Formula, Space group, Case, Functional, Remark, Result
first transition state in the aqueous oxidation of the Ga-As bond of Ga(OH)2(H2O)-AsH2 (a cluster model of GaAs) by H2O2 with H3O⁺, -, "3 further explicit waters, etchant at 1 mol/L, its parts already together, multistep oxidation; at this point: Ga-O forms and H transfer", B3LYP-D4/C-PCM, -, Ga-As distance (bond to the leaving group) 2.427 Å; magnitude of the imaginary frequency 136 cm-1; Ga-O distance (forming bond) 2.123 Å; angle between the forming bond and the bond to the leaving group 99 degrees
ZrSiO4, I41/amd, "N on O's site, charge +3, spin 1, about C1 symmetry, nucleus: O with 1 N at 1.29 Å, 1 Si at 1.77 Å and 1 Zr at 2.71 Å, 1.29 Å from the atom with the most spin", DD-PBE0 on HSE06 geometries, "this charge is never the stable one; a lower, rearranged state exists", isotropic ¹⁷O hyperfine coupling a -18.0 MHz; axial ¹⁷O hyperfine coupling b (A∥ = a + 2b) 13.8 MHz; quadrupole coupling eQVzz/h of ¹⁷O -9.81 MHz; net spin on the atom (in its Voronoi cell) 0.301 electrons
monoclinic HfO2, -, "Sr-Li pair (Sr(Hf)–Li(i)), net spin 0 μB at charge +1 and 1 μB at charge 0", HISS, one charge is never the lowest (negative U), mass-weighted displacement ΔQ between the charge states (+1/0) 7.83 amu^½ Å; largest displacement of an atom between the charge states (+1/0) 1.51 Å
inward O diffusion at Ru(0001), -, "the most weakly bound atom of an adsorbed layer of 15.7 O atoms/nm² (9 per cell), with the others left on the surface, from its most stable site up to 2.15 Å deep to that 2.15 to 4.3 Å deep", BEEF-vdW on rescaled rev-vdW-DF2 geometries, not checked against measurements, overall barrier (without zero-point energy) 1.55 eV
alpha-Al2O3, -, "Ga-vacancy pair (Ga(Al)–V(Al)), charge -1, spin 1, about C1 symmetry", hybrid DFT (HSE06), -, net spin on all the Al atoms -0.04 electrons; net spin on all the Ga atoms 0.00 electrons; net spin on all the O atoms 2.04 electrons
reaction Ir(MeCp)(cod)* → Ir(cod)* + (MeCp)* on Ir(111) precovered with 5.6 CO per nm², -, "1.61 nm² cell, cod: 1,5-cyclooctadiene", optB88-vdW//rev-vdW-DF2, the same calculation in rev-vdW-DF2 missed its lab check on clean surfaces' barriers; DFT didn't follow the whole path; the clean surface's value is doubtful, "energy of the transition state less that on the clean surface, both relative to the gas 0.38 eV"
amorphous SiO2 with 4.1 Si-CH3 per nm², -, "one impact of a neutral 25 eV Ar atom, incident along the normal, on a line that passes 0.98 Å from H 1.2 Å above the top and 1.54 Å from H 1.4 Å above the top, slab at 0 K, depths below the host's highest atom, negative above it", r2SCAN molecular dynamics, "one trajectory, not a mean; a learned potential made the glass", distance from the projectile to its nearest atom (at 1.2 fs) 2.96 Å; distance from the projectile to its nearest atom (at 7.1 fs) 2.36 Å; distance from the projectile to its nearest atom (at 13.1 fs) 1.90 Å; distance from the projectile to its nearest atom (at 19.4 fs) 1.85 Å; distance from the projectile to its nearest atom (at 26.3 fs) 1.98 Å; distance from the projectile to its nearest atom (at 34.9 fs) 1.81 Å
cubic BN, -, "Si-vacancy pair (Si(B)–V(B)), charge -2, atom: N with 3 B at 1.46 Å, 1.7 Å from the defect", PBEsol ΔSCF on r2SCAN geometries, such values missed their lab check, core-level N 1s binding-energy shift (relative to the perfect crystal) -3.69 eV